DFT results

Au$_{2}$AgMg$_{3}$ (P4/mmm) by r2SCAN => imaginary part of the interband dielectric function at 0.5 eV 37, imaginary part of the interband dielectric function at 0.75 eV 28, imaginary part of the interband dielectric function at 1 eV 24, imaginary part of the interband dielectric function at 1.25 eV 25, imaginary part of the interband dielectric function at 1.5 eV 21, imaginary part of the interband dielectric function at 2 eV 14
Sn$_{2}$In$_{3}$RuSc$_{3}$ (P-62m) by r2SCAN => main component V$_{zz}$ of the EFG tensor at Sc -2.07 ×10²¹ V/m², η$_{Q}$(Sc) 0.35, magnitude of C$_{Q}$(Sc) 11.0 MHz, highest pure quadrupole resonance frequency of scandium 2.33 MHz, main component V$_{zz}$ of the EFG tensor at Ru 3.98 ×10²¹ V/m², η$_{Q}$(Ru) 0.00